Computed values

[optB88-vdW//rev-vdW-DF2] atomic boron adsorbed on iridium (111) with boron preadsorbed at 21.3 atoms/nm², surface cell area 1.03 nm² (remark: the same calculation in rev-vdW-DF2 missed its lab check on clean surfaces; the search may have missed a lower arrangement of the layer): formation energy with BH3(g) and H2(g) as reference states = -0.83 eV, adsorption energy difference from the bare surface (positive if weaker) = 0.48 eV
[r²SCAN+rVV10//rev-vdW-DF2] CHOH* on Br-precovered Mo(321), 6.3 Br nm⁻², surface cell area 1.11 nm² (remark: the same calculation in rev-vdW-DF2 missed its lab check on clean surfaces): E_form (ref. CH4(g), H2O(g), H2(g)) = 1.31 eV, adsorption energy difference from the bare surface (positive if weaker) = 0.29 eV
[HISS] near-interface oxygen interstitial in a-Al2O3/bixbyite-In2O3(001), 5.0 Å into the amorphous Al2O3 from interface 1, bonded to 2 Al + 1 O at charge 0, bonded to 3 Al at charge -2, Fermi level at the VBM of bixbyite In2O3, against O2 molecules (remark: one site in one model; its depth differs with its charge; not checked against measurements): ΔHf (q = -1) = 4.10 eV, ΔHf (q = -2) = 6.21 eV
[rev-vdW-DF2] N(CH3)2 adsorbate on the Al/Ru-terminated RuAl(110) facet (remark: this method missed its lab check): E_form (ref. CH4(g), NH3(g), H2(g)) = 1.25 eV
[DD-PBE0] F_O in amorphous In-Ga-Zn-O (In:Ga:Zn = 1:2:1), O site originally coordinated by Ga (1.84 Å), Zn (1.92 Å) and In (2.10 Å), EF at the CBM, referenced to ½F2 and ½O2 (remark: a learned potential made the glass; not checked against measurements; one site in one model; includes a lasting rearrangement of the glass): charged-state formation energy (q = +1) = -0.42 eV
[rev-vdW-DF2] H on PtSi(011) (b < a < c), Si-terminated and precovered with 7.6 F adatoms/nm², surface cell area 1.58 nm² (remark: this method missed its lab check on clean surfaces; the surface itself rearranges; the layer rearranges into a lower form than its reference; an adsorbed state may be short-lived; the layer has a lower arrangement that the search missed; may include a further rebuilding of the surface): ΔE_form, H2(g) reference = -0.02 eV, adsorption energy difference from the bare surface (positive if weaker) = 0.63 eV
[RPBE//rev-vdW-DF2] surface-bound CH3N(CH3)CH2CH2NCH3 on aluminum-terminated Ni2Al3(10-11) (remark: the same calculation in rev-vdW-DF2 missed its lab check): E_form (ref. CH4(g), NH3(g), H2(g)) = 5.23 eV
[HSE06+D3(BJ)] interstitial H near the interface of amorphous HfO2 on monolayer WS2, 4.3 Å into the amorphous HfO2 from interface 1, bonded to 1 Hf + 1 O at charge +1, bonded to 2 Hf at charge -1, Fermi level at the VBM of monolayer WS2, against H2 molecules (remark: one site in one model; its depth differs with its charge; not checked against measurements): ΔHf (q = -1) = 2.91 eV
[HISS] near-interface O vacancy at SiO2 on fully relaxed Si0.75Ge0.25(001), molecular O2 reference state, Fermi level at Ev of Si0.75Ge0.25, site bonded to 2 Si lying 0.0 Å into amorphous SiO2 from interface 1 (remark: one site in one model; not checked against measurements): ΔHf (q = 0) = 4.85 eV
[rev-vdW-DF2] OH on CO/Rh(211) at a precoverage of 9.4 CO/nm², surface cell area 1.07 nm² (remark: this method missed its lab check on clean surfaces): formation energy with H2O(g) and H2(g) as reference states = 0.00 eV, adsorption energy difference from the bare surface (positive if weaker) = 0.58 eV
[HISS] N on O's site near the interface of SiO2 on Si3N4, 5.2 Å into the amorphous SiO2 from interface 2, at a site bonded to 2 Si, Fermi level at the VBM of amorphous Si3N4, against N2 molecules and O2 molecules (remark: one site in one model; not converged with the cell's size; not checked against measurements): ΔHf (q = -1) = 7.01 eV
[RPBE//rev-vdW-DF2] atomic H adsorbed on Si-terminated NiSi2(111) precovered with 15.6 Si per nm², surface cell area 1.15 nm² (remark: the same calculation in rev-vdW-DF2 missed its lab check on clean surfaces): ΔE_form, H2(g) reference = -0.06 eV, adsorption energy difference from the bare surface (positive if weaker) = 0.16 eV
[DFT-HSE06] near-interfacial Ga_i defect in an a-Al2O3/a-InGaZn4O7 stack, 0.2 Å into the amorphous Al2O3 from interface 1, bonded to 4 O at charge +3, bonded to 3 O + 2 Zn at charge +1, Fermi level at the VBM of amorphous InGaZn4O7, against α-Ga (remark: one site in one model; a hybrid's energy for a metal is a doubtful reference; not checked against measurements): ΔHf (q = +2) = -3.56 eV, ΔHf (q = +1) = -1.56 eV
[r²SCAN+rVV10//rev-vdW-DF2] H/IrAl(110) (Al/Ir termination, I precoverage 4.9 nm⁻²), surface cell area 1.02 nm² (remark: the same calculation in rev-vdW-DF2 missed its lab check on clean surfaces): ΔE_form, H2(g) reference = -0.35 eV, adsorption energy difference from the bare surface (positive if weaker) = 0.39 eV
[optB88-vdW//rev-vdW-DF2] SiH3SiH2* on Si-terminated tetragonal WSi2(112) precovered with 14.5 Si*/nm², surface cell area 1.24 nm² (remark: the same calculation in rev-vdW-DF2 missed its lab check on clean surfaces; an adsorbed state may be short-lived; the search may have missed a lower arrangement of the layer): formation energy with SiH4(g) and H2(g) as reference states = -1.05 eV, adsorption energy difference from the bare surface (positive if weaker) = -0.07 eV
[optB88-vdW//rev-vdW-DF2] CH3CHI* on Ru(0001) with C5H5 preadsorbed at 1.9 nm⁻², surface cell area 1.59 nm² (remark: the same calculation in rev-vdW-DF2 missed its lab check on clean surfaces; an adsorbed state may be short-lived): E_form (ref. CH4(g), HI(g), H2(g)) = 2.00 eV
[RPBE//rev-vdW-DF2] Zr(C2H5)F3 adsorbed on Al-terminated D023-ZrAl3(110) (remark: the same calculation in rev-vdW-DF2 missed its lab check): ΔE_form (ref. Zr(s), CH4(g), HF(g), H2(g)) = -4.13 eV
[rev-vdW-DF2] atomic O adsorbed on Hf/N-terminated HfN(100) (remark: this method missed its lab check): formation energy with H2O(g) and H2(g) as reference states = -1.16 eV
[HISS] O vacancy near the nitrided SiO2/Si(001) interface, 2.7 Å into a-SiO2 from interface 1, 2 Si neighbors (EF = E_VBM of Si, μ set by O2 molecules) (remark: one site in one model; not checked against measurements): ΔHf (q = +2) = 8.14 eV, ΔHf (q = +1) = 7.05 eV, ΔHf (q = 0) = 5.55 eV